Calculated properties

crystal; space group; method; remark; result; measured
SmRu2B2; Fddd; r²SCAN; 4f moments left out; magnetic moment 0.0 μ_B/atom; -
LiAlO2; P63mc; r²SCAN; -; "mass per unit volume 3.41 g/cm^3; energy relative to the most stable decomposition products 20 meV atom⁻¹; atomisation energy per atom 5.66 eV per atom"; LiAlO2 (phase not stated): density = 2.554 g/cm³
zircon-type NbBO4; -; r2SCAN+D4; -; "mass per unit volume 5.26 g/cm^3; energy relative to the most stable decomposition products -61 meV atom⁻¹"; density = 5.27 g/cm³ (zircon type, X-ray density)
PtIn; P63/mmc; r²SCAN; -; mean atomic volume 20 Å3/atom; -